HSE06 on r2SCAN geometries predicts that Rh interstitial in hydrogenated amorphous silicon (a-Si:H, 10 at.% H) (E_F = (E_VBM + E_CBM)/2) (remark: not checked against measurements; a learned potential made the glass; no lower charge was tried) has a q of the most stable charge state of -1 e.
r2SCAN predicts that antipolar Pbca-HfO2 with 3.12% of the host cations replaced by beryllium and 1.56% of the oxygen sites left vacant to compensate (coherent with the (111) plane of the polar phase at -2% biaxial strain, in its own most stable orientation, one SQS supercell (Hf31BeO63)) (remark: not checked against measurements) has a total energy difference with respect to the Pca2_1 ferroelectric film of -17.7 meV per formula unit.
r2SCAN predicts that Al on Zr's site next to Ge on Zr's site in monoclinic ZrO2 (P21/c) (charge -3, atom: O with 1 Al at 1.90 Å, 1 Ge at 2.01 Å and 1 Zr at 2.09 Å, 1.9 Å from the defect) has a ground-state Bader charge of O of -1.42 e and a shift in the QTAIM atomic charge of O from its value in the defect-free crystal of -0.12 e.
ωB97M(2) with measured sublimation enthalpies and rev-vdW-DF2's formation energy of the solid predicts that the reaction CoCp2(g) + 2 SiH3CH3(g) → CoSi2(s) + 6 C2H2(g) + 5 H2(g) (remark: the same calculation in ωB97M-V missed its lab check) has a ΔH(298 K) of reaction of 12.20 eV.
RPBE//rev-vdW-DF2 predicts that CCCHCC on Al/Co-terminated CoAl(110) with 3.3 preadsorbed I atoms/nm² (in-plane cell area 0.91 nm²) (remark: the same calculation in rev-vdW-DF2 missed its lab check on clean surfaces) has a formation energy relative to CH4(g) and H2(g) of 9.52 eV and a weakening of adsorption relative to the clean surface (positive if weaker) of 1.06 eV.
HSE06 on r2SCAN geometries predicts that a Ga atom (neighbours O at 1.87, 1.88, 1.89 and 2.05 Å; H at 1.74 Å; nearest metal In at 3.02 Å; 1.74 Å from the defect) at an O vacancy holding two H (charge 0; as two H on metals; the missing O was bonded to 1 In and 2 Ga; nearest metals Ga at 2.0 Å, In at 2.0 Å, Ga at 2.4 Å, Ga at 3.0 Å and Ga at 3.2 Å) in a-In-Ga-O (cation ratio In:Ga = 1:5) (remark: such values missed their lab check; a learned potential made the glass) has a ⁷¹Ga C_Q of 17.8 MHz and a quadrupolar asymmetry parameter η_Q of 0.41.
rev-vdW-DF2 gives Al(N(CH3)2)3 adsorbed on Al-terminated θ-CuAl2(001) precovered with 3.3 (Cp) per nm² (1.83 nm² cell) (remark: this method missed its lab check on clean surfaces) an adsorption energy (negative values indicate binding) of -0.91 eV.
transition-state theory with Eckart tunneling on ωB97M-V//ωB97X-D3(BJ) gives the gas-phase reaction Ti(OH)F3 + H2O → Ti(OH)2F2 + HF (remark: this method missed its lab check on rates) a log10 per-collision reaction probability (HPL, 100 °C) of -10.0, a log10 per-collision reaction probability (HPL, 200 °C) of -8.9, a log10 per-collision reaction probability (HPL, 300 °C) of -8.2 and a log10 per-collision reaction probability (HPL, 400 °C) of -7.7.
RPBE//rev-vdW-DF2 predicts that RhCl(CO)2 adsorbed on Rh(111) precovered with 15.9 Zn per nm² (1.01 nm² cell) (remark: the same calculation in rev-vdW-DF2 missed its lab check on clean surfaces; it may split as it lands) has an adsorption energy (negative values indicate binding) of -0.96 eV and a weakening of adsorption relative to the clean surface (positive if weaker) of 0.96 eV.
HSE06 on r2SCAN geometries gives Co_i in amorphous La2Hf2O7 (q = -1, E_F = E_g/2 above the VBM, average of the lowest-energy sites of all cells) (remark: not checked against measurements; a learned potential made the glass; an electronic state is unsure) a solution energy relative to a free Co atom of 0.65 eV.
r2SCAN+rVV10 gives t-phase ZrO2 (space group P42/nmc) with 6.25 cation% Mg and 12.5 cation% Nb (fully relaxed, single Zr26Nb4Mg2O64 SQS) an effective CN of Nb of 5.4, a d_mean(Nb), bond length of 1.990 Å, an effective CN of Zr of 6.5, a d_mean(Zr), bond length of 2.144 Å, an effective CN of Mg of 5.0 and a d_mean(Mg), bond length of 2.075 Å.
r2SCAN predicts that Co incorporated on the Os sublattice in OsAl (Pm-3m, cubic) (element-rich limits at μ_i = μ_i(pure element) or where a vacancy formation energy reaches zero, other compounds neglected) (remark: not checked against measurements) has a defect formation energy of dissolved Co, Os-rich chemical potentials, bulk Co reference of 0.00 eV and a defect formation energy of dissolved Co, Al-rich chemical potentials, bulk Co reference of -0.89 eV.
HSE06 on r2SCAN geometries predicts that an O atom (bonded to 3 In and 1 Ga; 2.54 Å from the defect) at interstitial H (charge -1; as H on metal; nearest metals In at 1.8 Å, In at 2.3 Å, Ga at 2.4 Å, Ga at 2.6 Å and Ga at 2.9 Å) in amorphous In-Ga oxide (In:Ga = 3:1) (remark: such values missed their lab check; a learned potential made the glass; it may ionize in a larger cell; usually not the lowest form at this charge) has a nuclear quadrupole coupling constant C_Q of ¹⁷O of 3.80 MHz.
r2SCAN gives heavily Be-doped 4H-SiC (P6_3mc) with 2.78% substitution on the C sublattice (1.3×10²¹ cm⁻³) (periodically repeated neutral dopants, k site coordinated by 4 Si, r2SCAN lattice constants of the pristine host, site symmetry 3m, no SOC) (remark: not checked against measurements) a computed host bandgap before doping of 2.605 eV.
DD-PBE0 on HSE06 geometries gives a complex of S incorporated on the O sublattice and the Cu interstitial in baddeleyite-type HfO2 (charge 0, spin 1/2, on the O site with 3 Hf at a mean 2.08 Å, about C1 symmetry, nucleus: O with 4 Hf at 2.10 to 2.26 Å and 1 Cu at 2.31 Å, 2.31 Å from the atom with the most spin) (remark: this charge is never the stable one) an isotropic hyperfine parameter a for ¹⁷O of -54.6 MHz, an electron–nuclear dipolar coupling constant T for ¹⁷O (A∥ = A_iso + 2T) of -10.6 MHz, a ¹⁷O nuclear quadrupole coupling e²Qq/h of 1.33 MHz and a Voronoi spin population of the atom of 0.080 electrons.
r2SCAN+rVV10 gives the reaction AsH2C(CH3)3(g) + CH3* → AsHC(CH3)3* + CH4(g) (exchange with a surface group; the molecule's H atom bonds to the surface group's C atom, and the rest of the molecule stays on the surface) at a surface Ga atom on otherwise clean 2×4-reconstructed GaP(001) with mixed (heteronuclear) dimers (with H bonded to a neighboring P, cell area 2.36 nm²) (remark: its k-points omit Γ, so the gap may be too wide) an E_HOMO − E_vac of the slab before the reaction step of -4.82 eV, a pre-reaction slab LUMO (vs. vacuum) of -3.35 eV and a vacuum-referenced highest occupied level of the reacted slab once any volatile product has desorbed of -4.78 eV.